- Ti₂FeSeS₂ (C2): PBEsol N(E) within ~0.4 eV of EF 0.720 states/eV per atom, max. atomic spin moment ms 2.378 μ_B
- InGa₂Al₂P₅ (Imm2): LDA hole effective mass mh* harmonically averaged over directions 0.256 m₀
- ordered Mo₀.₇₅W₀.₂₅Te₂ (Imm2), -2% biaxial strain in the (010) plane: rev-vdW-DF2 (remark: doubtful) electron band mass 0.42 m₀
- TiSn₃S₈ (R-3m), +1% uniaxial strain along [1-100]: r²SCAN strain energy per atom 0.428 meV atom⁻¹, axial stress under uniaxial loading (tensile positive) 0.688 GPa